DFT results

otherwise hydrogen-covered silicon (001)-(2×1) surface, reaction SiH3Cl(g) → SiH2Cl* + H* (dissociative adsorption) at the two atoms of one dimer (bare Si and bare Si), 2.36 nm² cell by RPBE//r2SCAN+rVV10 (remark: r2SCAN+rVV10 missed its lab check on barriers) → energy barrier measured from the adsorbed state 0.12 eV, TS energy vs. separated reactants 0.12 eV, activation energy of the reverse reaction 1.90 eV
a-SiO2 with an areal fluorine density of 4.1×10¹⁴ cm⁻², ligand transfer F* + Hacac → acac* + HF, which hands acac to a top Si atom (originally bonded to 3 O and 1 F), 1.45 nm² cell by rev-vdW-DF2//r2SCAN+rVV10 (remark: r2SCAN+rVV10 missed its lab check on barriers; a higher saddle may lie on the way; one patch of a glass that a learned potential made) → energy barrier from the adsorbed state 1.08 eV, E_TS relative to the separated reactants 0.51 eV, energy barrier of the back reaction from the adsorbed products 0.17 eV, max_(i<j) (E_j − E_i) along the reaction path, including desorption 1.12 eV
amorphous WO3, OH coverage 4.1 nm⁻² (native WOx model), reaction OH* + aniline → NHPh* + H2O, 1.46 nm² cell by r2SCAN+rVV10 (remark: this method missed its lab check on barriers; from a constrained structure, not a true saddle; one patch of a glass that a learned potential made) → reaction barrier from the adsorbed state 1.73 eV, apparent activation energy relative to the separated reactants 0.64 eV
otherwise H-passivated Si(001)-2×1 surface with Ge as the topmost atomic layer, reaction SiH2* → Si* + H2(g) (elimination from an adsorbed fragment; the group's H leaves with one of its own H atoms) bridging the two atoms of one dimer (Ge and Ge), 2.36 nm² cell by ωB97M-V//r2SCAN+rVV10 with a CCSD(T) cluster correction (remark: not checked against measurements; a higher saddle may lie on the way) → activation energy E_a 1.92 eV, reverse barrier height with respect to the products in their adsorbed state 0.37 eV
otherwise hydrogen-covered germanium (001)-(2×1) surface, reaction GeH3* + H* → GeH2* + H2(g) (elimination from an adsorbed fragment; the group's H leaves with the other site's H) at the two atoms of one dimer (Ge-GeH3 and Ge-H), 2.56 nm² cell by HSE06-D3(BJ)//r2SCAN+rVV10 with a ωB97M-V cluster correction (remark: not checked against measurements; a lower path may exist; may be too high, as the path was followed without spin) → activation energy E_a 2.25 eV
β-Si3N4(0001) with 6.0 NH2 and 6.0 NH per nm², etch step (*N)2Si(OH)2 + HCOOH(g) → (*N)Si(OCHO)(OH)2 + *NH (HCOOH breaking the Si-N back bond; once the site has reacted with 1 H2O; the site also has a dative bond to *NH2), 1.50 nm² cell by ωB97M-V//r2SCAN+rVV10 (remark: r2SCAN+rVV10 missed its lab check on barriers) → energy barrier from the adsorbed state 2.95 eV, E_TS relative to the separated reactants 2.27 eV, activation energy of the reverse reaction 3.23 eV
m-HfO2(-111) fluorinated to 18.3 F per nm², ligand transfer F* + AlCl3 → Cl* + AlFCl2, which hands Cl to a top Hf atom (originally bonded to 5 F and 3 O), 1.31 nm² cell by HSE06-D3(BJ)//r2SCAN+rVV10 (remark: r2SCAN+rVV10 missed its lab check on barriers; no saddle was found; other bonds change too; the starting site has a lower form; the surface is metastable, as it has a lower form) → energy barrier from the adsorbed state 1.63 eV
H-covered 4H-SiC(0001) with bilayer steps, apart from the reacting sites, reaction H(g) + F* → HF(g) (abstraction by a radical) at a surface C atom at a step's edge, a neighbouring C bears H, 2.62 nm² cell by ωB97M-V//r2SCAN+rVV10 (remark: r2SCAN+rVV10 missed its lab check on barriers; a barrierless path may exist) → energy barrier measured from the adsorbed state 0.77 eV, TS energy vs. separated reactants 0.81 eV, reverse barrier height with respect to the products in their adsorbed state 2.71 eV, ΔE‡_overall, largest rise from any state to a subsequent one, desorption step included 0.81 eV
bare Ru(0001), reaction NMe2* → NMe* + CH3* (ligand's decomposition on a metal; following HNMe2 → NMe2* + H), 1.01 nm² cell by r2SCAN+rVV10 (remark: a lower path may exist) → activation energy E_a 1.50 eV, activation energy of the reverse reaction 2.51 eV
a-Al2O3 with an OH site density of 7.2 sites/nm², reaction O-H* + GaCl3 → O-GaCl2* + HCl, 1.11 nm² cell by rev-vdW-DF2//r2SCAN+rVV10 (remark: r2SCAN+rVV10 missed its lab check on barriers; includes a surface proton's move; one patch of a glass that a learned potential made; other bonds change too; the saddle covers only part of the step; the slab has a lower form) → reaction barrier from the adsorbed state 1.21 eV
β-ZrF4(100), ligand transfer F* + AlCl(CH3)2 → CH3* + AlFCl(CH3), which hands CH3 to a top Zr atom (originally bonded to 6 F), 1.54 nm² cell by rev-vdW-DF2//r2SCAN+rVV10 (remark: r2SCAN+rVV10 missed its lab check on barriers; a higher saddle may lie on the way; the barrier may be largely the molecule's release from another site) → energy barrier from the adsorbed state 0.90 eV, E_TS relative to the separated reactants -0.56 eV, energy barrier of the back reaction from the adsorbed products 0.55 eV, max_(i<j) (E_j − E_i) along the reaction path, including desorption 1.92 eV